Computed values

| Crystal | Symmetry | System | Functional | Result |
|---|---|---|---|---|
| Sc2Ni12P7 | P-6, hexagonal | V_{Sc}^0 defect (18-fold site), 42-atom cell | HSE06 | density of states within about 0.4 eV of the Fermi energy 0.387 states/eV per atom |
| Ta2RuNiSn2 | I-42d, tetragonal | - | HSE12s | effective mass of electrons 0.47 m₀ |
| (010)-oriented MgPb4Se5 surface | C2/m, monoclinic | 8.4 Å film | WC | CBM depth below vacuum 3.44 eV |
| La8Ru3Pt2 | P-1, triclinic | Pt_{La}^0 defect (site 2 of 4), 26-atom cell | EV93 | density of states within about 0.4 eV of the Fermi energy 0.660 states/eV per atom |
| V3Mo | Fm-3m | (110) surface, 6.4 Å film | HSE06 | density of states within about 0.2 eV of the Fermi energy 0.916 states/eV per atom |
| FrNa2SbS4 | I-42m | (100) surface, 7.3 Å film | HSE06 | calculated minimum direct energy gap 3.381 eV |
| Mg3V2O8 | Cmce, orthorhombic | W_{Mg} defect (site 1 of 2), 1 in 6 | r2SCAN | net spin magnetic moment per cell 4 μB |
| Mg3Sc2Co2 | P2/m, monoclinic | - | HSE06 | mean atomic volume 19.1 Å3/atom |
| (100)-oriented ordered Cd0.2Hg0.4Zn0.4Te surface | I-4m2, tetragonal | 6.7 Å film | HSE06 | VBM depth below vacuum 5.44 eV |
| RuPtAl4 | R-3m | - | LDA | density of states within about 0.4 eV of the Fermi energy 0.450 states/eV per atom |
| Hf2TaSSe5 | - | V_{Se}^0 defect (site 1 of 5) in a sheet, 27-atom cell | HSE06 | WF 4.87 eV |
| Ba2Lu2CuAgS6 | Amm2, orthorhombic | - | HSE06 | onset of the high-absorption region (α ≥ 10/μm) 3.959 eV; spectral reflectance at 589 nm 21.11 %; refractive index n (λ = 589 nm) 2.700; imaginary part of the refractive index at 589 nm 0.000; refractive index n (λ = 193 nm) 2.286; imaginary part of the refractive index at 193 nm 1.636 |
| TaW4Ge2Si8 | I4/mmm, tetragonal | Ga_{Ge} defect, 12.5% Ga | PBEsol | density of states within about 0.4 eV of the Fermi energy 0.187 states/eV per atom |
| Zr6C2N | P42/mnm, tetragonal | - | PBEsol | lowest optical phonon frequency at Γ (imaginary shown as negative) 59.11 cm⁻¹ |
| Ga4SnSb2Te | I-42m, tetragonal | As_{Te} defect, 1 in 4 | SG4 | calculated energy separation between the highest filled and lowest empty states 0.000 eV |
| Sr3Mg2 | P4/mmm | - | r2SCAN | ΔH_f -0.04 eV per atom |